{"formula": "rhombohedral BaTiO3", "case": "H_O, 1 of 21 replaced", "xc": "PBEsol", "energy of substitution [eV]": 3.9}
{"formula": "Ba9LaAu4Bi2", "sg": "C2/m", "case": "intermediate pair configuration", "xc": "PET-MAD-S 1.6 (machine-learned potential)", "pair interaction energy (negative = attractive) [eV]": -0.005}
{"formula": "Mo3S3I", "sg": "R-3", "case": "Se_I, 1 of 4 replaced", "xc": "HSE06", "near-Fermi-level density of states (DOS, window half-width ≈ 0.4 eV) [states/eV per atom]": 0.367}
{"formula": "YPt5Al2", "sg": "I4/mmm", "case": "(100)-oriented surface, 10.2 Å thick film", "xc": "r²SCAN", "nearest-neighbor distance averaged over all atoms [Å]": 2.606, "film thickness t from the outermost nuclear positions [Å]": 8.566, "minimum nearest-neighbour distance [Å]": 2.474}
{"formula": "Nb2Mo4IrAl", "sg": "Pm", "case": "neutral Vac_Al, supercell size: 32 atoms", "xc": "PBEsol", "near-Fermi-level density of states (DOS, window half-width ≈ 0.4 eV) [states/eV per atom]": 1.008}
{"formula": "Hf2Pt2GaBi", "case": "(110) thin film, ~9 Å thick, outermost Bi replaced by P", "xc": "PBEsol", "work function [eV]": 4.2}
{"formula": "ScFe6Ge4", "sg": "R-3m", "xc": "PBEsol", "remark": "not the ground state", "near-Fermi-level density of states (DOS, window half-width ≈ 0.4 eV) [states/eV per atom]": 0.998, "spin polarization P close to the Fermi level [%]": -39.11, "highest spin moment of any atom [Bohr magnetons]": 1.730}
{"formula": "LaAuGaAl2", "case": "(100) thin film, ~9 Å thick ({100} of the parent tetragonal lattice)", "xc": "BEEF-vdW", "calculated band-gap energy [eV]": 0.0}
{"formula": "TiZrTaSe6", "case": "Co_Ti in a sheet, 1 of 4 replaced", "xc": "r²SCAN", "work function [eV]": 5.2}
{"formula": "ordered Ta0.5Nb0.5Co2", "sg": "P-6m2", "case": "neutral Co_Nb, supercell size: 36 atoms", "xc": "PBEsol", "near-Fermi-level density of states (DOS, window half-width ≈ 0.4 eV) [states/eV per atom]": 1.387, "spin polarization P close to the Fermi level [%]": -11.68, "total magnetization of the cell [Bohr magnetons]": 11.74, "highest spin moment of any atom [Bohr magnetons]": 1.013}
{"formula": "CsTl3K4S4", "sg": "Pm", "xc": "MN12-SX", "median optical transition energy [eV]": 4.960}
{"formula": "MgCd6Te7", "sg": "Cm", "xc": "r²SCAN", "calculated largest spacing between adjacent energy levels near the Fermi level [eV]": 1.365, "calculated electronic gap between occupied and empty levels [eV]": 1.365}
{"formula": "TiRuIrSn", "sg": "I-4m2", "case": "Zn_Sn, 1 of 8 replaced", "xc": "AM05", "near-Fermi-level density of states (DOS, window half-width ≈ 0.4 eV) [states/eV per atom]": 0.402}
{"formula": "AgIBr2", "sg": "C2/m", "case": "Zn_Ag, 1 of 8 replaced", "xc": "r²SCAN", "energy of substitution [eV]": -0.4}
{"formula": "Hf3S4Te2", "sg": "P3m1", "case": "neutral Vac_Hf (site 1 of 3), 36-atom supercell, referenced to the pure elements", "xc": "rev-vdW-DF2", "remark": "doubtful: it includes the strain energy of another functional's geometry", "defect formation enthalpy ΔH_f [eV]": 4.7}
{"formula": "BiNiF6", "sg": "R-3", "xc": "HSE12s", "remark": "doubtful", "spin polarization P close to the Fermi level [%]": -90.46}